Simulation summary

Task: estimate the r2SCAN result for Cs2GeICl3 in Pnma.
Answer: shear modulus μ 5 GPa and Young's modulus of elasticity 14 GPa

Q: What does r²SCAN+rVV10 give for Ge4 Si1 Sn3 in I-42m, tetragonal?
A: The volume is 26.3 Å³ per atom.

Task: estimate the HSE06 result for Ca2LaTaO6 in P21 (temperature: 300).
Answer: lattice thermal conductivity along the c axis at 300 K (BTE, HSE06) 1.82 W m⁻¹ K⁻¹

Q: What does Boltzmann equation in r²SCAN give for barium tellurite (BaTeO3) in P4_1, tetragonal (temperature: 300)?
A: The r2SCAN BTE mode-averaged phonon linewidth normalized by frequency at 300 K is 21.93 %.

Q: What does the Bethe-Salpeter equation (on r²SCAN's bands) give for Ca2 O8 Ti3 in R-3m, rhombohedral (gap: G0W0)?
A: The BSE binding energy of the lowest singlet exciton is 0.914 eV, the first bright exciton energy above S_1 is 1 meV, the energy of the first non-dark singlet exciton relative to the lowest singlet is 1 meV, the total oscillator strength f_tot of the first bright exciton is 0.25 per nm³, the f_osc (first bright exciton, optimal polarization) is 0.4 per nm³ and the E(S_1) − E(T_1) is 38.4 meV.

Q: What does PBEsol give for C3 Cr1 Sc2 in P6_3/mmc, hexagonal?
A: The heat of formation is -0.44 eV atom⁻¹.

Task: estimate the r²SCAN+rVV10 result for Hg1 Mg1 Te2 in I-42d, tetragonal (temperature: 300).
Answer: phonon thermal conductivity along the c axis at 300 K from r2SCAN Boltzmann transport calculations 0.73 W m⁻¹ K⁻¹

Task: estimate the HSE06 result for Cu8 Mg1 O16 Y3 in P1, triclinic.
Answer: heat of formation -1.54 eV atom⁻¹

Task: estimate the r2SCAN result for Ag1 Al2 In4 Li5 Te12 in C2, monoclinic.
Answer: shear modulus μ 13 GPa and Young's modulus of elasticity 34 GPa

Task: estimate the r2SCAN result for Bi2 O12 Sr2 Ti3 Zn1(11-20) surface in R3, rhombohedral.
Answer: surface energy per unit area 1.14 J m-2

Q: What does r2SCAN give for Ga3 La2 O10 Pd11 Th4 in Cmce, orthorhombic?
A: The volume is 15.8 Å³ per atom.

Task: estimate the r²SCAN+rVV10 result for In1 Mg2 Sb1 Te2(11-21) surface in P6_3mc, hexagonal.
Answer: surface energy per unit area 0.56 J m-2

Task: estimate the r²SCAN's bands fitted to HSE06's (with spin-orbit coupling) result for S1 Sb1 in P-3m1, trigonal.
Answer: band gap (+) or band overlap (−) of the band structure used, in HSE06 with SOC 0.05 eV

Q: What does r2SCAN give for BaThInP3 in Cmcm?
A: The density ρ is 5.63 g/cm3, the formation energy with respect to competing phases is 33 meV atom⁻¹ and the E_coh per atom is 4.58 eV atom⁻¹.

Task: estimate the r2SCAN result for B2 C2 Hf2 Zr1 in R-3m, rhombohedral.
Answer: incompressibility 240 GPa

Task: estimate the r²SCAN+U result for O8 Sn1 V3 in P1, triclinic.
Answer: calculated E_g (direct) 1.02 eV

Task: estimate the r²SCAN+rVV10 result for Bi1 Te2 Y3 in Immm, orthorhombic.
Answer: volume 29.7 Å³ per atom

Q: What does HSE06 give for Ra1 Se7 Tl4 in Pmn2_1, orthorhombic?
A: The calculated E_g (direct) is 0.97 eV and the calculated band gap in the presence of spin-orbit coupling is 0.90 eV.

Q: What does r²SCAN+rVV10 give for Hg3 S6 Ta1 W2 in Amm2, orthorhombic?
A: The shear modulus μ is 25 GPa and the Young's modulus of elasticity is 64 GPa.

Task: estimate the r2SCAN result for Ag1 Ca1 La1 S2 Se1(115) surface in Pnma, orthorhombic.
Answer: surface energy per unit area 0.60 J m-2

Q: What does r²SCAN+rVV10 give for Bi1 Pt1 Sb1 in P2_13, cubic?
A: The total magnetic moment per atom is 0.00 Bohr magnetons per atom.

Task: estimate the r²SCAN+rVV10 result for thallium pentasulfide (Tl2S5) in P2_12_12_1, orthorhombic.
Answer: total magnetic moment per atom 0.00 Bohr magnetons per atom

Q: What does r²SCAN+rVV10 give for Cs1 K1 Sb1 in R-3m, rhombohedral?
A: The density ρ is 3.67 g/cm3 and the E_coh per atom is 2.07 eV atom⁻¹.

Q: What does HSE06 give for As1 Sb3 Zn2 in P4_1, tetragonal?
A: The calculated bandgap energy is 0.80 eV.